When a Ga atom (bonded to 5 O; 3.29 Å from the defect) at an O vacancy holding two H (charge +2; as one H on metal and a hydroxyl; the missing O was bonded to 2 Ga and 1 Zn; nearest metals Ga at 1.7 Å, Zn at 2.0 Å, Ga at 2.5 Å, Zn at 2.9 Å and Ga at 3.1 Å) in non-crystalline Ga-Zn oxide of metal composition Ga:Zn = 2:1 is calculated with LAK on r2SCAN geometries (remark: such values missed their lab check; a learned potential made the glass; includes a lasting rearrangement of the glass), the ⁷¹Ga quadrupolar coupling constant C_Q is 15.8 MHz.